DFT results

According to r²SCAN+rVV10, one Nb adatom on unsupported graphene with a divacancy whose 4 edge carbons are replaced in alternation by N and O (as adsorbed) (remark: the spin state depends on the k-mesh) has a Hirshfeld-partitioned spin magnetization on Nb of 2.51 μ_B and a total magnetic moment of 3 μ_B.